gas-phase reaction Ta((CH₃)₃CN)(N(CH₃)₂)3 + CH₃OH → Ta((CH₃)₃CNH)(N(CH₃)₂)3(CH₃O)
functional: ωB97M-V//ωB97X-D3(BJ)
remark: not checked against measurements
heat of reaction ΔH at 298 K: -112.4 kJ mol⁻¹
reaction Gibbs free energy (T = 100 °C, p = 1 bar): -49.4 kJ mol⁻¹
reaction Gibbs free energy (T = 200 °C, p = 1 bar): -32.2 kJ mol⁻¹
reaction Gibbs free energy (T = 300 °C, p = 1 bar): -15.3 kJ mol⁻¹
reaction Gibbs free energy (T = 400 °C, p = 1 bar): 1.5 kJ mol⁻¹

additional F atom in a-Ti₃₇Al₂₇C₃₆, top of the lowest-barrier long-range migration path in one cell, aluminum neighbors at 1.80, 1.81 and 2.67 Å
functional: r2SCAN meta-GGA
remark: a learned potential made the glass
imaginary vibrational frequency of F in the fixed host (lowest of three modes): 101 cm⁻¹
vibrational wavenumber of F in the frozen host (intermediate of three modes): 236 cm^-1
F vib. freq. (highest of 3, fixed host): 498 cm^-1

a-InGaZnO₄ (cooling rate 3 K/ps), O atom (bonded to 1 Ga and 3 Zn; 3.48 Å from the defect) at an O vacancy holding one H (charge +1; as H on metal; the missing O was bonded to 3 In and 1 Zn; nearest metals Zn at 2.0 Å, In at 2.0 Å, In at 2.7 Å, In at 3.1 Å and Ga at 3.3 Å)
functional: HSE06 on r2SCAN geometries
remark: such values missed their lab check; a learned potential made the glass
oxygen-17 quadrupolar coupling C_Q: 3.34 MHz

β-phase Si₃N₄ (0001) surface with areal densities of 6.0 NH₂/nm² and 6.0 NH/nm², band of the symmetric N-H stretch of hydrogen-bonded NH2 bonded to Si (one mode per cell) at the reacting site before the step N-MoCl4* + NH3 → N-MoCl3(NH2)* + HCl (earlier: MoCl5 binds at N-H and loses Cl as HCl; one surface proton had also moved), simulation cell of 1.5 nm²
functional: rev-vdW-DF2
mean bond distance of the stretching bonds: 1.025 Å

bare GaSb(110), reaction As (adatom) + Sb (top layer) → As (top layer) + Sb (adatom) (an adatom's exchange into the top layer), surface supercell of 1.58 nm²
functional: transition-state theory on rev-vdW-DF2//r2SCAN+rVV10
remark: not checked against measurements; a lower path may exist
decadic logarithm of the kinetic constant for passing over the barrier, k in s⁻¹, at 400 °C: 8.2
decadic logarithm of the kinetic constant for passing over the barrier, k in s⁻¹, at 550 °C: 8.9
decadic logarithm of the kinetic constant for passing over the barrier, k in s⁻¹, at 700 °C: 9.4

gaseous Mo(cod)(CO)4⁻, doublet, anion of: tetracarbonyl(1,5-cyclooctadiene)molybdenum
functional: ωB97X-D3(BJ)
shortest center-to-ligand Mo-C distance: 1.963 Å
maximum centre-to-ligand Mo–C distance: 2.354 Å
smallest angle between two Mo–C bonds at the same Mo atom: 77 °
largest angle subtended at Mo by two C atoms: 162 °
smallest C-Mo-cod angle: 96 degrees
largest C-Mo-cod angle: 135 degrees

amorphous ternary oxide containing gallium and zinc in a mole ratio of 2 to 1, Ga atom (neighbours O at 1.84, 1.85, 1.85 and 1.90 Å; nearest metal Ga at 3.03 Å; 4.43 Å from the defect) at an O vacancy (charge +1; the missing O was bonded to 3 Ga; nearest metals Ga at 1.5 Å, Ga at 2.0 Å, Ga at 2.9 Å, Zn at 3.4 Å and Ga at 3.5 Å)
functional: HSE06 on r2SCAN geometries
remark: not checked against measurements; a learned potential made the glass; this method's Ga and In couplings were 30 to 70% too small in two measured radicals; the isotropic part lacks core polarization; this form is never the stable one in HSE06
A_iso(⁶⁹Ga): 42.3 MHz
⁶⁹Ga principal hyperfine coupling (smallest in magnitude): 38.9 MHz
⁶⁹Ga HFC tensor principal value of intermediate magnitude: 39.4 MHz
largest-magnitude ⁶⁹Ga A-tensor principal component: 48.7 MHz

dissociative ionization of gas-phase SiF₂ClBr by electron impact to give SiF₂Cl⁺ + Br + 2e⁻
functional: CCSD(T)//ωB97X-D3(BJ)
remark: not checked against measurements
reaction threshold energy from thermochemistry at 0 K: 12.67 eV

clean (110) surface of NiAl, S atom (bonded to 2 Ni and 2 Al of the surface) of reacted SF4 (split into S (on Al and Ni), 2 × F (on Al and Ni) and 2 × F (on Al)), coverage 1.08 × 10¹⁴ cm⁻²
functional: r2SCAN on r2SCAN+rVV10 geometries
remark: other products may be lower
Q_Bader of S (ground state): -1.09 e
Q_Bader of S (final state, incl. core-hole charge): -0.79 e
increase in the adsorbate's Bader electron population with the core hole (an overestimate of the charge transfer): 0.71

SiMe3Cl adsorbed on Ru(0001), with a quarter layer of O in hcp hollows (2×2), coverage 0.99 per nm², reacted: split into SiC3H9 (on O) and Cl (on Ru), 1 Si-Cl bond opened
functional: rev-vdW-DF2
remark: not checked against measurements; other products may be lower
energy of reactive adsorption from the gas phase, negative for exothermic adsorption: -1.89 eV

surface-hydroxylated (0001) α-Al₂O₃ (areal density of bridging OH = 15.3 nm⁻²), Al atom (in C2H6Al; bonded to 2 C, and to 2 O of the surface) of the adsorbed product of the step O-SiMe3* + AlMe3 → O-AlMe2* + SiMe4 (earlier: SiMe3(NMe2) binds at O-H and loses NMe2 as HNMe2), coverage 0.73 × 10¹⁴ cm⁻²
functional: HSE06 ΔSCF on r2SCAN+rVV10 geometries
remark: not checked against measurements; the product may have lower forms
core-level shift (CLS) of Al 2p3/2 relative to aluminum coordinated to 3 C in the free AlMe3 molecule: -2.14 eV

N(CH₃)₃* → CH₃N(CH₂)CH₃* + H* on Al/Rh-terminated RhAl(110)
functional: harmonic transition-state theory on r2SCAN+rVV10//rev-vdW-DF2
remark: the same calculation in rev-vdW-DF2 missed its lab check on barriers
base-10 logarithm of the forward reaction rate constant in s⁻¹ at 200 °C: 5.9
base-10 logarithm of the forward reaction rate constant in s⁻¹ at 300 °C: 7.1
base-10 logarithm of the forward reaction rate constant in s⁻¹ at 400 °C: 7.9
log10 of the site-normalized backward rate constant in s⁻¹ at unit coverages, 300 °C: 5.3
log₁₀ of the surface reaction probability per collision from the gas phase at 300 °C: -0.6

RhBi3 in Pnma, r2SCAN structure, axes b < a < c
functional: HSE06 hybrid DFT
remark: without dispersion, so weakly bound layers or chains may lie too far apart
ρ₀λ product along a (constant mean free path approximation): 30.5 ×10⁻¹⁶ Ω m²
resistivity–mean free path product for transport along b, constant-λ approximation: 15.6 ×10⁻¹⁶ Ω m²
ρ₀λ product along c (constant mean free path approximation): 28.7 ×10⁻¹⁶ Ω m²
ρ×λ figure of merit (constant mean free path, from the isotropic average of the conductivity tensor): 22.8 ×10⁻¹⁶ Ω m²

otherwise H-terminated Si(001)-(2×1), reaction Si2H5* + H* → SiH2* + SiH4(g) (elimination from an adsorbed fragment; the group's SiH3 leaves with the other site's H) at neighbouring atoms of two dimers in one row (Ge-Si2H5 and Ge-H), surface supercell of 2.36 nm²
functional: rev-vdW-DF2//r2SCAN+rVV10
remark: not checked against measurements
reaction energy ΔEr to the isolated products: 0.93 eV
ΔE_rxn (adsorbed products, before desorption): 0.70 eV
energy required to desorb the gaseous product: 0.23 eV

aqueous Ge-Si scission with OH⁻ as the etching species (GeH(GeH₃)(SiH₃)-SiH₃ cluster for SiGe), 1 M etchant, +3 explicit H2O, direct reaction, no adduct formed
functional: LC-ωPBE-D3(BJ)/SMD//B3LYP-D4
remark: this method missed its lab check; ωB97M-V's barriers for Ge and SiGe are far above those from measured etch rates
Gibbs energy of activation at 25 °C taken as the largest increase from the reactants or any preceding minimum: 143.0 kJ mol⁻¹
log₁₀(k_TST/s⁻¹) per bond (25 °C, [etchant] = 1 M): -12.3

interstitial H in a stack of amorphous Al2O3 between W(110) electrodes with 6.2 more O per nm², 1.2 Å from the electrode's outer plane at interface 1, 8.8×10¹³ per cm²
functional: LAK
remark: one site in one model; only its sign was checked against measurements
shift of the metal/oxide barrier for electrons (positive toward higher effective work function): 0.01 eV